According to HSE06 on r2SCAN geometries, an O atom (neighbours Ga at 1.81 Å (which has 4 O), In at 2.14 Å (5 O), In at 2.60 Å (6 O); 2.55 Å from the defect) at interstitial H (charge -1; as H on metal; nearest metals Ga at 1.6 Å, In at 2.1 Å, In at 2.7 Å, Zn at 3.3 Å and In at 3.4 Å) in amorphous InGaZnO4 (remark: such values missed their lab check; a learned potential made the glass; usually not the lowest form at this charge) has a quadrupole coupling C_Q of ¹⁷O of 4.70 MHz and a field-gradient asymmetry η of 0.75.